crystal & system & method & remark & Fermi level above the amorphous HfO2 VBM at which charge states +1 and -1 have equal formation energy [eV] \\
\hline
oxygen-vacancy–hydrogen complex near the interface of an amorphous HfO2 film on amorphous SiO2 & 2.7 Å deep in a-HfO2, measured from interface 1 & HSE06 & one site in one model; the glass itself may hold the carrier; includes a wider rearrangement of the stack; this method missed its lab check & 4.72 \\